Computed values

At the DFT-PBE level, tetragonal Ta2MnFe (P4/mmm) shows a N(E) within ~0.2 eV of E_F of 0.652 states/eV per atom, an electron spin polarization in an energy window around E_F of 58.33 % and a highest spin moment of any atom of 1.062 μB. At the LDA (VWN) level, monoclinic TiSnTe4 (P2/m) (uniaxial [010] strain of -2%) shows a N(E) within ~0.2 eV of E_F of 0.578 states/eV per atom. According to r2SCAN+D3(BJ), monoclinic ordered Hg0.5Zn0.5Se (C2/m) has a N(E) within ~0.2 eV of E_F of 0.345 states/eV per atom and an energy per atom referenced to the P-3m1 structure of 58.24 meV per atom. According to LAK, ZrTi2N3 (P-3m1) (-0.75% uniaxial strain along [0001]) has a N(E) within ~0.2 eV of E_F of 0.357 states/eV per atom. At the r2SCAN+D3(BJ) level, Bi2Te3-type In2Te3 (using the Sb2Te3 cell parameters) shows a N(E) within ~0.2 eV of E_F of 0.337 states/eV per atom. According to DFT-PBE, orthorhombic AuNi2Sn (Ama2) has a N(E) within ~0.2 eV of E_F of 0.649 states/eV per atom. According to DFT (r2SCAN), orthorhombic ordered Co2In0.5Al0.5B2 (Cmmm) has a N(E) within ~0.2 eV of E_F of 0.535 states/eV per atom. At the DFT (r2SCAN) level, monoclinic Ni3Cu3Sn2 (Pm) (uniaxial [100] strain of +1%) shows a N(E) within ~0.2 eV of E_F of 0.473 states/eV per atom, a strain energy per atom of 0.468 meV per atom and an applied uniaxial stress (σ > 0 for tension) of 1.111 GPa. At the PBE+SOC level, B2 PdIn shows a N(E) within ~0.2 eV of E_F of 0.380 states/eV per atom and a mean magnitude of the group velocity on the Fermi surface of 9.302 10⁵ m/s. At the DFT (LDA) level, orthorhombic RuNi3 (Pmmn) (shear strain of +2.25% between the [001] and [100] directions) shows a N(E) within ~0.2 eV of E_F of 1.750 states/eV per atom, a strain energy per atom of 1.292 meV per atom and a σ_shear of 1.657 GPa. At the LDA (VWN) level, rhombohedral MnAu (R-3m) (remark: not the ground state; doubtful) shows a N(E) within ~0.2 eV of E_F of 0.636 states/eV per atom and an electron spin polarization in an energy window around E_F of -44.67 %. According to revPBE, hexagonal ZrWC2 (P-6m2) (-1% (0001) biaxial strain) has a N(E) within ~0.2 eV of E_F of 0.664 states/eV per atom, a mean magnitude of the group velocity on the Fermi surface of 3.043 10⁵ m/s, a strain energy per atom of 4.621 meV per atom and a mean biaxial stress (tension positive) of -5.904 GPa.